Calculated properties

Compound & Symmetry & Theory & Remark & Highest optical phonon frequency at Γ [cm-1] \\
\hline
Ba2LaUO6 & I4/m & r²SCAN+U & has imaginary modes; without LO-TO splitting & 720 \\
KUO$_{3}$I & P2$_{1}$/m & r²SCAN & without LO-TO splitting & 826 \\
HfP2O7 & Pa-3 & r²SCAN & has imaginary modes; without LO-TO splitting & 1294 \\
YSeS & Immm & r²SCAN & has imaginary modes; without LO-TO splitting & 284 \\
AgPdGaO4 & Imma & r²SCAN & without LO-TO splitting & 642 \\
BaAg$_{2}$TiO$_{4}$ & I222 & r²SCAN & without LO-TO splitting & 698 \\
HfP$_{2}$S$_{6}$ & R3 & r²SCAN+rVV10 & without LO-TO splitting & 580 \\
ThNBr & P4/nmm & r²SCAN+rVV10 & without LO-TO splitting & 566 \\
AgAlGeTe4 & I-4 & r²SCAN+rVV10 & without LO-TO splitting & 315 \\
Mg$_{3}$CdO$_{4}$ & Cmmm & r²SCAN & without LO-TO splitting & 588 \\
Al$_{5}$As$_{3}$S$_{3}$ & Pmm2 & r²SCAN & without LO-TO splitting & 519 \\
Au5Sn & R32 & r²SCAN & without LO-TO splitting & 133 \\